Relaxed structures from a DFT study of interstitial O near the interface of Al2O3 on Al0.25Ga0.75N(0001)

They can include metastable forms and reference structures, such as a clean host or a free molecule. Learned potentials proposed many of the starting structures, and made any amorphous part.

A periodic cell (Al71Ga56H4N75O80), relaxed in r2SCAN:
286
Lattice="11.4785 0 0 -0.4415 11.47 0 -0.3357 -0.4538 23.5157" pbc="T T T"
N 5.577 3.174 0.043
N 7.849 5.51 0.035
N 8.733 2.39 0.123
N 2.513 3.996 0.096
N 10.945 4.793 0.112
N 0.796 10.087 0.055
N 6.559 0.135 0.244
N 0.356 1.68 0.198
N 4.712 6.307 0.168
N 6.923 8.589 0.177
N 3.947 9.331 0.248
N 1.733 7.077 0.274
N 10.04 7.845 0.322
N 9.115 10.921 0.325
Al 5.168 1.393 0.609
Ga 7.384 3.729 0.617
Ga 2.186 2.173 0.711
Ga 10.476 3.002 0.749
Ga 4.293 4.493 0.699
Ga 1.215 5.251 0.804
Ga 9.572 6.003 0.806
Ga 6.538 6.763 0.768
Al 3.484 7.576 0.836
Ga 0.354 8.35 0.849
Ga 2.558 10.62 0.751
Ga 10.955 11.337 0.807
Al 8.279 0.717 0.866
Ga 8.666 9.092 0.898
Al 5.668 9.831 0.852
N 5.144 1.288 2.501
N 7.427 3.743 2.622
N 2.161 2.167 2.694
N 10.508 2.965 2.706
N 4.298 4.516 2.664
N 6.522 6.793 2.727
N 3.395 7.555 2.725
N 5.66 9.881 2.74
N 2.539 10.66 2.713
N 8.224 0.688 2.751
N 1.242 5.295 2.759
N 9.612 6.013 2.76
N 0.391 8.301 2.79
N 8.722 9.092 2.815
N 10.943 11.372 2.751
Ga 5.626 3.151 2.869
Al 6.484 0.183 3.332
Al 3.454 0.924 3.32
Ga 2.563 3.97 3.343
Ga 4.753 6.284 3.349
Ga 3.865 9.362 3.343
Ga 0.368 1.698 3.353
Ga 8.717 2.477 3.354
Ga 10.948 4.742 3.379
Ga 7.83 5.502 3.355
Al 1.682 7.04 3.374
Ga 10.067 7.807 3.381
Ga 6.95 8.575 3.405
Ga 0.801 10.111 3.396
Ga 9.153 10.897 3.393
O 5.498 2.578 4.597
N 6.526 0.119 5.252
N 3.375 0.857 5.26
N 0.32 1.724 5.315
N 8.778 2.481 5.318
N 2.561 3.978 5.301
N 10.93 4.703 5.344
N 7.846 5.571 5.31
N 4.789 6.354 5.308
N 1.663 7.031 5.276
N 10.041 7.849 5.332
N 3.833 9.391 5.299
N 0.811 10.116 5.343
N 9.167 10.846 5.348
N 6.999 8.546 5.357
N 5.694 3.383 5.797
Ga 8.271 0.679 5.936
Ga 9.627 6.046 5.926
Al 6.538 6.801 5.918
Ga 3.42 7.599 5.922
Ga 0.346 8.323 5.941
Al 8.737 9.089 5.933
Ga 5.639 9.828 5.926
Al 2.527 10.611 5.933
Ga 11.387 -0.081 5.962
Ga 5.14 1.275 5.97
Ga 2.111 2.186 5.953
Al 10.511 2.952 5.953
Ga 7.528 3.796 6.015
Ga 4.263 4.608 5.982
Ga 1.221 5.25 5.955
N 6.539 6.802 7.809
N 8.757 9.098 7.832
N 2.561 10.597 7.836
N -0.055 -0.052 7.924
N 8.285 0.707 7.898
N 5.151 1.398 7.907
N 2.066 2.228 7.935
N 10.505 2.9 7.868
N 4.246 4.536 7.914
N 1.249 5.223 7.935
N 9.627 6.019 7.871
N 3.431 7.629 7.878
N 0.351 8.312 7.892
N 5.587 9.859 7.878
N 7.49 3.72 7.958
Ga 5.631 3.228 8.398
Ga 6.512 0.171 8.535
Ga 3.383 0.907 8.542
Al 8.766 2.44 8.502
Al 2.564 3.971 8.513
Ga 10.907 4.719 8.515
Ga 7.856 5.542 8.511
Ga 4.763 6.323 8.453
Ga 1.681 7.05 8.516
Ga 10.064 7.796 8.517
Ga 6.969 8.611 8.454
Al 3.855 9.377 8.487
Ga 0.806 10.09 8.546
Ga 9.197 10.884 8.507
Al 0.337 1.687 8.55
N 8.789 2.45 10.382
N 5.607 3.266 10.365
N 2.649 3.976 10.417
N 4.774 6.292 10.364
N 6.944 8.694 10.39
N 3.857 9.415 10.384
N 6.47 0.197 10.492
N 3.364 0.885 10.507
N 0.308 1.679 10.503
N 10.877 4.694 10.49
N 7.818 5.542 10.451
N 1.696 7.028 10.492
N 10.066 7.757 10.465
N 0.852 10.043 10.512
N 9.22 10.878 10.453
Ga 7.406 3.707 10.913
Ga 1.235 5.2 10.904
Ga 5.128 1.516 11.03
Al 4.391 4.559 10.982
Ga 6.508 6.865 10.986
Ga 3.494 7.6 10.996
Ga 8.753 9.104 11.011
Al 5.6 9.901 11.007
Ga 8.288 0.671 11.093
Ga 2.085 2.226 11.085
Al 10.466 2.926 11.063
Al 2.553 10.596 11.129
Ga -0.058 -0.185 11.191
Ga 9.547 6.009 11.192
Ga 0.342 8.256 11.154
H 8.325 0.65 12.626
O 4.753 4.766 12.746
O 1.166 4.992 12.733
O 6.601 7.339 12.749
O 5.341 9.895 12.745
O 7.343 3.361 12.754
O 3.869 7.475 12.8
O 9.07 8.96 12.834
O 4.737 2.028 12.856
O 10.417 2.976 12.887
O 2.593 10.779 12.924
O 1.871 2.422 13.003
O 9.011 6.109 13.022
O -0.244 10.73 12.997
O 0.237 7.878 13.057
Al 5.698 3.393 13.622
Al 8.161 7.647 13.572
Al 0.522 3.564 13.68
Al 5.321 8.283 13.713
Al 8.768 2.853 13.752
Al 3.993 6.019 13.812
Al 0.841 6.376 13.793
Al 4.173 10.728 13.84
Al 3.324 2.175 13.993
Al 10.577 9.195 13.955
Al 1.144 11.163 14.192
O 8.689 1.287 14.632
O -0.359 5.356 14.61
O 2.407 6.166 14.665
O 5.547 0.401 14.82
O 4.14 3.562 14.84
Al 9.339 5.703 14.804
O 6.965 8.562 14.769
O 5.103 6.764 14.932
O 4.244 9.302 14.879
O 3.097 0.701 15.006
O 9.603 7.603 14.995
O 0.438 0.808 15.063
O 6.68 2.918 15.092
O 9.03 3.952 15.061
O 0.752 9.656 15.125
O 9.476 10.195 15.126
Al 10.166 0.448 15.262
Al 7.044 1.093 15.44
O 0.87 3.359 15.412
O 7.53 5.854 15.529
Al 8.001 9.548 15.854
Al 6.511 7.233 16.02
Al 7.499 4.141 16.182
Al -0.111 4.744 16.338
Al 4.51 0.76 16.355
Al 2.356 6.354 16.43
O 7.265 11.017 16.417
Al 0.553 1.932 16.554
Al 4.353 3.875 16.582
Al 4.029 9.032 16.567
O 2.514 8.103 16.739
O 10.31 1.279 16.788
O 9.75 5.696 16.823
Al 0.992 9.118 16.773
O 0.743 6.141 16.896
Al 9.649 7.478 16.908
O 6.146 1.348 17.042
O 7.989 8.173 16.991
O 3.813 2.279 17.122
O 5.93 4.437 17.226
O 5.312 7.949 17.227
O 3.271 5.121 17.3
O 10.812 8.778 17.297
O 3.951 10.668 17.299
O -0.213 3.411 17.551
O 8.484 3.707 17.669
Al 7.155 0.298 17.937
O 1.516 1.331 17.991
Al 9.605 2.388 17.952
O 1.571 9.813 18.358
Al 9.078 5.254 18.553
O 8.478 1.117 18.656
Al 3.248 2.236 18.794
O 9.725 7.13 18.867
Al 5.066 7.587 18.948
Al 5.888 4.555 19.045
Al 10.27 9.202 18.97
Al 1.51 -0.084 19.09
O 5.897 10.71 19.09
O 2.095 3.595 19.21
Al 2.919 5.224 19.237
O 8.676 10.024 19.196
Al 4.08 10.574 19.212
O -0.64 10.921 19.155
Al 0.266 3.368 19.334
O 4.644 5.925 19.316
O 3.74 8.735 19.254
O 1.686 6.568 19.36
Al 9.842 0.387 19.55
O 3.392 0.533 19.466
O 10.553 2.061 19.48
O 4.783 3.196 19.511
O 10.639 4.85 19.49
Al 1.944 8.371 19.521
O 7.525 5.136 19.564
Al -0.181 6.578 19.689
Al 7.106 9.604 19.713
O 6.501 8.009 19.797
O 0.12 8.434 19.949
O 1.564 -0.347 20.997
O 6.708 1.997 21.206
O 0.532 3.524 21.211
O 3.034 5.04 21.164
O 3.976 10.533 21.175
O 9.292 0.519 21.278
O 2.046 8.592 21.343
O 3.402 2.209 21.413
Al 5.216 2.855 21.373
O 5.789 4.676 21.403
Al 3.162 0.376 21.513
O 8.927 3.767 21.456
Al 7.588 5.055 21.494
O 10.818 6.288 21.456
O 7.231 9.678 21.486
O 8.02 6.849 21.589
O 4.821 7.572 21.579
O 10.015 9.195 21.61
Al 0.467 9.515 21.621
Al 8.335 2.032 21.741
Al 2.225 3.554 21.73
Al 10.584 4.466 21.712
Al 6.625 7.995 21.747
Al 4.465 5.824 21.814
Al 3.667 8.929 21.9
Al 9.627 7.459 22.01
Al 8.744 10.393 22.022
H 6.305 -0.383 22.74
H 0.012 1.203 22.692
H 1.359 6.642 22.769
N 3.127 0.417 23.474

A periodic cell (Al71Ga56H4N75O80, charge +1, net moment 1 μB), relaxed in r2SCAN:
286
Lattice="11.4785 0 0 -0.4415 11.47 0 -0.3357 -0.4538 23.5157" pbc="T T T"
N 3.494 0.89 0.003
N 5.585 3.188 0.029
N 0.815 10.09 0.049
N 8.743 2.429 0.103
N 2.538 4.006 0.114
N 10.957 4.811 0.094
N 7.849 5.502 0.062
N 0.366 1.69 0.176
N 4.718 6.295 0.2
N 6.931 8.592 0.175
N 3.953 9.33 0.242
N 6.551 0.171 0.333
N 1.741 7.087 0.268
N 10.047 7.849 0.317
N 9.144 10.912 0.282
Al 5.164 1.479 0.689
Ga 2.187 2.188 0.707
Ga 10.493 3.024 0.715
Ga 7.357 3.725 0.661
Ga 2.574 10.626 0.744
Al 8.348 0.741 0.783
Ga 4.327 4.471 0.757
Ga 1.226 5.261 0.786
Ga 9.576 6.006 0.795
Ga 6.545 6.764 0.772
Al 3.49 7.575 0.833
Ga 0.36 8.356 0.838
Al 5.667 9.816 0.829
Ga 10.976 11.344 0.775
Ga 8.676 9.098 0.878
N 8.336 0.719 2.639
N 5.169 1.401 2.648
N 2.158 2.175 2.688
N 10.534 2.99 2.677
N 7.396 3.727 2.679
N 4.319 4.491 2.727
N 1.245 5.311 2.743
N 6.522 6.809 2.736
N 3.399 7.565 2.726
N 5.664 9.904 2.73
N 2.561 10.671 2.717
N 10.971 11.377 2.726
N 9.609 6.02 2.756
N 0.391 8.31 2.784
N 8.723 9.102 2.805
Al 6.58 0.221 3.016
Al 3.436 0.934 3.325
Ga 0.368 1.708 3.33
Ga 8.76 2.498 3.306
Ga 5.64 3.194 3.312
Ga 2.546 3.981 3.332
Ga 7.831 5.505 3.345
Ga 4.75 6.287 3.342
Ga 3.867 9.366 3.339
Ga 9.191 10.899 3.346
Ga 10.957 4.762 3.361
Al 1.679 7.048 3.361
Ga 10.066 7.811 3.37
Ga 6.953 8.59 3.394
Ga 0.815 10.114 3.381
O 7.044 0.377 4.781
N 3.311 0.903 5.252
N 0.279 1.727 5.299
N 8.822 2.531 5.285
N 5.626 3.199 5.283
N 2.531 3.979 5.294
N 10.928 4.728 5.327
N 7.801 5.528 5.306
N 4.784 6.315 5.309
N 1.634 7.024 5.262
N 10.013 7.839 5.326
N 3.775 9.332 5.298
N 0.825 10.108 5.332
N 9.228 10.823 5.319
N 6.975 8.554 5.357
N 6.028 0.027 5.613
Ga 2.034 2.212 5.949
Al 10.524 3.004 5.944
Ga 7.404 3.724 5.921
Ga 4.301 4.522 5.893
Ga 9.594 6.027 5.916
Al 6.527 6.778 5.91
Ga 3.376 7.535 5.922
Ga 0.326 8.318 5.934
Al 8.727 9.087 5.933
Al 2.527 10.618 5.936
Ga -0.043 -0.091 5.958
Ga 8.586 0.769 5.96
Ga 4.942 1.568 6.021
Ga 1.21 5.258 5.952
Ga 5.526 9.62 6.034
N 4.254 4.497 7.834
N 6.521 6.799 7.798
N 8.735 9.096 7.827
N 2.552 10.603 7.837
N -0.072 -0.051 7.918
N 8.264 0.703 7.851
N 5.1 1.473 7.929
N 2.029 2.229 7.929
N 10.478 2.904 7.854
N 7.42 3.692 7.872
N 1.235 5.221 7.927
N 9.603 6.009 7.86
N 3.408 7.612 7.874
N 0.331 8.312 7.884
N 5.552 9.82 7.94
Ga 4.743 6.299 8.429
Ga 6.463 0.182 8.487
Al 8.731 2.456 8.478
Ga 5.612 3.26 8.48
Al 2.556 3.969 8.491
Ga 10.892 4.721 8.516
Ga 7.83 5.518 8.477
Ga 1.656 7.045 8.52
Ga 10.045 7.787 8.513
Ga 6.965 8.59 8.486
Al 3.81 9.357 8.519
Ga 9.187 10.868 8.517
Ga 3.34 0.915 8.562
Al 0.307 1.69 8.556
Ga 0.787 10.086 8.55
N 4.755 6.278 10.344
N 6.442 0.199 10.446
N 8.762 2.455 10.354
N 5.594 3.276 10.402
N 2.642 3.976 10.397
N 7.802 5.531 10.423
N 6.931 8.687 10.403
N 3.826 9.407 10.399
N 3.34 0.884 10.513
N 0.286 1.68 10.5
N 10.861 4.691 10.482
N 1.677 7.025 10.488
N 10.048 7.756 10.457
N 0.83 10.042 10.51
N 9.196 10.881 10.451
Ga 7.398 3.714 10.936
Ga 1.221 5.197 10.9
Ga 5.107 1.512 11.04
Al 4.368 4.563 11.007
Ga 6.49 6.852 10.985
Ga 3.476 7.588 10.999
Ga 8.738 9.102 11.022
Al 5.578 9.902 10.998
Ga 8.255 0.675 11.075
Ga 2.064 2.232 11.09
Al 10.444 2.926 11.059
Al 2.528 10.591 11.142
Ga -0.077 -0.184 11.2
Ga 9.53 6.007 11.186
Ga 0.324 8.252 11.158
H 8.264 0.66 12.607
O 1.163 4.995 12.725
O 6.594 7.332 12.745
O 5.331 9.907 12.737
O 7.337 3.364 12.761
O 4.742 4.768 12.758
O 3.869 7.473 12.794
O 9.065 8.956 12.835
O 4.727 2.026 12.855
O 10.399 2.979 12.879
O 2.579 10.777 12.928
O 1.86 2.43 13
O 9.003 6.103 13.013
O -0.254 10.729 12.997
O 0.231 7.875 13.052
Al 5.689 3.388 13.636
Al 8.155 7.64 13.574
Al 0.504 3.576 13.684
Al 5.319 8.29 13.712
Al 8.758 2.853 13.766
Al 3.989 6.027 13.821
Al 0.839 6.377 13.793
Al 4.164 10.736 13.845
Al 3.311 2.174 13.999
Al 10.572 9.188 13.965
Al 1.138 11.157 14.197
O 8.692 1.276 14.621
O -0.359 5.343 14.599
O 2.404 6.169 14.665
O 5.549 0.403 14.82
O 4.144 3.55 14.844
Al 9.339 5.701 14.805
O 6.965 8.562 14.764
O 5.101 6.771 14.933
O 4.242 9.305 14.874
O 3.099 0.694 15.003
O 9.609 7.599 14.989
O 0.441 0.802 15.068
O 6.693 2.915 15.089
O 9.035 3.95 15.069
O 0.747 9.646 15.121
O 9.474 10.192 15.128
Al 10.168 0.445 15.267
Al 7.048 1.087 15.442
O 0.87 3.356 15.411
O 7.53 5.854 15.52
Al 7.999 9.549 15.855
Al 6.513 7.233 16.02
Al 7.501 4.142 16.187
Al -0.11 4.745 16.338
Al 4.515 0.762 16.358
Al 2.356 6.358 16.434
O 7.268 11.019 16.421
Al 0.557 1.932 16.558
Al 4.351 3.873 16.587
Al 4.034 9.035 16.565
O 2.519 8.106 16.744
O 10.311 1.285 16.788
O 9.75 5.696 16.821
Al 0.994 9.12 16.775
O 0.736 6.153 16.884
Al 9.655 7.479 16.91
O 6.15 1.353 17.042
O 7.992 8.17 16.987
O 3.815 2.277 17.127
O 5.932 4.436 17.222
O 5.317 7.954 17.227
O 3.269 5.121 17.297
O 10.811 8.785 17.298
O 3.958 10.669 17.301
O -0.206 3.415 17.554
O 8.487 3.712 17.674
Al 7.159 0.306 17.941
O 1.518 1.335 18
Al 9.61 2.395 17.954
O 1.581 9.819 18.357
Al 9.082 5.257 18.559
O 8.485 1.12 18.657
Al 3.262 2.239 18.803
O 9.733 7.125 18.867
Al 5.073 7.585 18.944
Al 5.892 4.555 19.041
Al 10.28 9.209 18.974
Al 1.524 -0.08 19.098
O 5.903 10.715 19.092
O 2.108 3.597 19.215
Al 2.931 5.225 19.242
O 8.685 10.026 19.212
Al 4.089 10.579 19.212
O -0.628 10.925 19.174
Al 0.282 3.363 19.335
O 4.652 5.924 19.308
O 3.752 8.739 19.268
O 1.698 6.566 19.352
Al 9.852 0.395 19.549
O 3.404 0.534 19.474
O 10.557 2.068 19.483
O 4.789 3.2 19.519
O 10.648 4.847 19.503
Al 1.956 8.37 19.512
O 7.525 5.14 19.567
Al -0.167 6.581 19.682
Al 7.108 9.606 19.712
O 6.505 8.01 19.801
O 0.136 8.434 19.937
O 1.585 -0.343 21.014
O 6.712 1.994 21.204
O 0.547 3.52 21.218
O 3.042 5.045 21.174
O 3.993 10.537 21.194
O 9.297 0.528 21.275
O 2.055 8.585 21.338
O 3.409 2.209 21.426
Al 5.225 2.858 21.389
O 8.934 3.783 21.447
O 5.795 4.679 21.418
Al 3.185 0.382 21.53
Al 7.59 5.054 21.495
O 10.839 6.299 21.452
O 7.232 9.678 21.488
O 8.027 6.844 21.599
O 4.829 7.559 21.594
O 10.034 9.187 21.595
Al 0.483 9.513 21.61
Al 8.342 2.052 21.721
Al 2.24 3.558 21.742
Al 10.596 4.477 21.683
Al 6.631 7.99 21.738
Al 4.47 5.814 21.842
Al 3.675 8.922 21.886
Al 9.638 7.457 22.002
Al 8.763 10.385 21.98
H 0.03 1.215 22.67
H 6.223 -0.312 22.819
H 1.37 6.657 22.763

A periodic cell (Al71Ga56H4N75O80, charge +1, net moment 1 μB), relaxed in r2SCAN:
286
Lattice="11.4785 0 0 -0.4415 11.47 0 -0.3357 -0.4538 23.5157" pbc="T T T"
N 7.835 5.497 0.045
N 8.723 2.401 0.107
N 2.496 3.993 0.106
N 10.931 4.798 0.114
N 0.788 10.085 0.059
N 0.338 1.678 0.193
N 4.709 6.283 0.199
N 6.915 8.587 0.194
N 6.53 0.171 0.316
N 1.733 7.079 0.277
N 10.031 7.842 0.327
N 3.945 9.328 0.255
N 9.101 10.927 0.334
Ga 7.267 3.688 0.363
Al 5.135 1.44 0.68
Ga 2.165 2.172 0.706
Ga 10.468 3.01 0.737
Ga 4.281 4.461 0.728
Ga 2.55 10.611 0.748
Ga 1.204 5.256 0.795
Ga 9.561 5.999 0.804
Ga 6.533 6.752 0.769
Al 3.487 7.571 0.841
Ga 0.351 8.35 0.843
Ga 10.949 11.334 0.802
Al 8.277 0.738 0.868
Ga 8.661 9.092 0.896
Al 5.66 9.837 0.855
N 6.911 3.568 2.283
N 5.121 1.337 2.646
N 2.175 2.162 2.691
N 10.603 2.96 2.704
N 4.235 4.508 2.702
N 6.531 6.79 2.741
N 3.412 7.556 2.733
N 5.664 9.904 2.746
N 2.543 10.648 2.715
N 8.246 0.713 2.763
N 1.224 5.319 2.753
N 9.676 6.079 2.768
N 0.42 8.32 2.787
N 8.724 9.09 2.819
N 10.949 11.367 2.753
O 7.993 3.903 3.034
Al 6.497 0.194 3.345
Al 3.419 0.891 3.335
Ga 5.381 3.119 3.347
Ga 2.493 3.982 3.344
Ga 3.87 9.361 3.349
Ga 0.428 1.675 3.363
Ga 10.962 4.759 3.396
Ga 4.748 6.273 3.361
Al 1.694 7.05 3.377
Ga 10.122 7.858 3.394
Ga 6.942 8.609 3.414
Ga 0.815 10.113 3.404
Ga 9.174 10.87 3.4
Ga 8.999 2.307 3.494
Ga 7.957 5.791 3.498
N 6.534 0.185 5.243
N 3.417 0.894 5.254
N 0.332 1.719 5.321
N 5.657 3.217 5.252
N 2.551 3.975 5.298
N 4.809 6.315 5.315
N 1.675 7.037 5.276
N 10.054 7.849 5.344
N 3.849 9.388 5.3
N 0.836 10.13 5.349
N 8.831 2.448 5.383
N 10.937 4.705 5.356
N 7.838 5.589 5.381
N 6.996 8.568 5.363
N 9.181 10.837 5.351
Ga 5.186 1.423 5.918
Ga 7.439 3.739 5.897
Ga 4.324 4.515 5.904
Ga 3.437 7.584 5.926
Al 8.746 9.086 5.949
Ga 5.636 9.873 5.928
Al 2.562 10.631 5.937
Ga -0.076 -0.083 5.979
Ga 8.291 0.653 5.974
Ga 2.117 2.189 5.962
Al 10.55 2.961 6.001
Ga 1.239 5.26 5.967
Ga 9.653 6.044 5.976
Al 6.525 6.829 5.955
Ga 0.367 8.333 5.957
N 4.285 4.495 7.835
N 6.54 6.816 7.825
N 8.765 9.099 7.84
N 2.581 10.609 7.833
N -0.046 -0.05 7.932
N 8.296 0.701 7.912
N 5.175 1.45 7.857
N 2.074 2.228 7.933
N 10.523 2.908 7.892
N 7.454 3.701 7.853
N 1.268 5.227 7.937
N 9.64 6.017 7.898
N 3.444 7.625 7.874
N 0.362 8.318 7.899
N 5.596 9.88 7.871
Ga 5.647 3.239 8.449
Ga 4.765 6.301 8.434
Ga 6.51 0.193 8.526
Ga 3.41 0.922 8.526
Al 8.763 2.451 8.476
Al 2.587 3.969 8.495
Ga 10.929 4.723 8.54
Ga 7.852 5.524 8.481
Ga 1.692 7.056 8.525
Ga 10.073 7.802 8.535
Ga 6.975 8.626 8.465
Al 3.867 9.379 8.485
Ga 9.21 10.882 8.527
Al 0.349 1.685 8.569
Ga 0.823 10.097 8.555
N 4.776 6.279 10.346
N 8.787 2.47 10.357
N 5.618 3.272 10.381
N 2.667 3.98 10.4
N 7.824 5.535 10.425
N 6.949 8.7 10.391
N 3.867 9.415 10.378
N 6.47 0.207 10.48
N 3.38 0.891 10.49
N 0.316 1.681 10.509
N 10.891 4.697 10.5
N 1.704 7.031 10.493
N 10.073 7.764 10.473
N 0.862 10.047 10.515
N 9.226 10.885 10.466
Ga 7.417 3.717 10.934
Ga 1.252 5.201 10.91
Ga 5.134 1.517 11.045
Al 4.396 4.562 10.999
Ga 6.514 6.863 10.971
Ga 3.505 7.599 10.99
Ga 8.757 9.11 11.023
Al 5.606 9.907 11.006
Ga 8.29 0.688 11.08
Ga 2.096 2.23 11.084
Al 10.469 2.929 11.062
Al 2.565 10.6 11.125
Ga -0.049 -0.183 11.205
Ga 9.551 6.01 11.19
Ga 0.352 8.259 11.165
H 8.323 0.694 12.613
O 1.181 4.989 12.735
O 6.608 7.334 12.736
O 5.35 9.898 12.742
O 7.345 3.362 12.762
O 4.755 4.765 12.755
O 3.88 7.472 12.79
O 9.074 8.957 12.84
O 4.738 2.029 12.856
O 10.415 2.971 12.884
O 2.601 10.786 12.918
O 1.875 2.422 12.998
O 9.01 6.1 13.014
O -0.238 10.725 13.002
O 0.242 7.873 13.06
Al 5.697 3.39 13.636
Al 8.165 7.639 13.57
Al 0.52 3.564 13.684
Al 5.33 8.281 13.707
Al 8.769 2.841 13.759
Al 3.994 6.024 13.815
Al 0.845 6.371 13.796
Al 4.178 10.724 13.838
Al 3.322 2.168 13.998
Al 10.582 9.189 13.963
Al 1.146 11.16 14.201
O 8.689 1.273 14.635
O -0.357 5.341 14.601
O 2.412 6.167 14.666
O 5.542 0.399 14.821
O 4.144 3.548 14.846
Al 9.34 5.692 14.799
O 6.969 8.554 14.764
O 5.108 6.765 14.929
O 4.247 9.295 14.87
O 3.091 0.695 15.009
O 9.608 7.59 14.99
O 0.436 0.8 15.072
O 6.686 2.909 15.094
O 9.033 3.942 15.065
O 0.755 9.648 15.127
O 9.477 10.185 15.133
Al 10.165 0.438 15.272
Al 7.041 1.084 15.444
O 0.87 3.351 15.416
O 7.53 5.845 15.527
Al 7.999 9.543 15.854
Al 6.515 7.226 16.019
Al 7.497 4.134 16.184
Al -0.111 4.737 16.337
Al 4.505 0.753 16.36
Al 2.357 6.349 16.432
O 7.26 11.009 16.421
Al 0.549 1.927 16.561
Al 4.343 3.862 16.59
Al 4.033 9.024 16.557
O 2.52 8.096 16.742
O 10.307 1.268 16.8
O 9.751 5.689 16.822
Al 0.995 9.108 16.775
O 0.74 6.14 16.888
Al 9.651 7.471 16.9
O 6.14 1.342 17.044
O 7.99 8.165 16.988
O 3.802 2.268 17.133
O 5.923 4.426 17.227
O 5.314 7.945 17.229
O 3.266 5.114 17.303
O 10.813 8.769 17.296
O 3.951 10.655 17.298
O -0.222 3.406 17.554
O 8.478 3.703 17.673
Al 7.147 0.291 17.939
O 1.507 1.333 18.01
Al 9.597 2.383 17.954
O 1.569 9.8 18.364
Al 9.077 5.252 18.545
O 8.468 1.11 18.664
Al 3.22 2.221 18.802
O 9.722 7.125 18.868
Al 5.061 7.58 18.946
Al 5.876 4.55 19.041
Al 10.265 9.194 18.965
Al 1.51 -0.096 19.096
O 5.89 10.708 19.099
O 2.081 3.599 19.212
Al 2.911 5.22 19.239
O 8.672 10.014 19.211
Al 4.074 10.564 19.209
O -0.642 10.912 19.155
Al 0.258 3.361 19.335
O 4.636 5.92 19.317
O 3.738 8.726 19.277
O 1.678 6.563 19.366
Al 9.84 0.375 19.543
O 3.385 0.508 19.461
O 10.538 2.058 19.488
O 4.77 3.189 19.518
O 10.63 4.846 19.502
Al 1.94 8.365 19.528
O 7.516 5.141 19.553
Al -0.186 6.576 19.692
Al 7.097 9.602 19.724
O 6.486 8.009 19.814
O 0.111 8.433 19.959
O 1.555 -0.357 21.01
O 6.71 2.03 21.226
O 0.515 3.518 21.22
O 3.03 5.029 21.178
O 3.972 10.532 21.197
O 9.292 0.512 21.276
O 3.336 2.185 21.373
Al 5.173 2.84 21.357
O 5.788 4.679 21.405
O 2.037 8.581 21.353
Al 3.15 0.365 21.525
O 8.92 3.776 21.451
Al 7.581 5.063 21.453
O 10.813 6.292 21.463
O 7.216 9.678 21.502
O 8.011 6.847 21.599
O 4.813 7.556 21.607
O 10.006 9.194 21.627
Al 0.457 9.506 21.618
Al 8.354 2.03 21.702
Al 2.207 3.546 21.732
Al 10.576 4.473 21.699
Al 4.459 5.808 21.833
Al 6.611 7.992 21.752
Al 3.66 8.921 21.899
Al 9.62 7.46 22.012
Al 8.734 10.39 22.025
H 0.001 1.195 22.686
H 6.238 -0.313 22.805
H 1.367 6.649 22.771
N 5.138 2.698 23.429
N 3.123 0.418 23.512
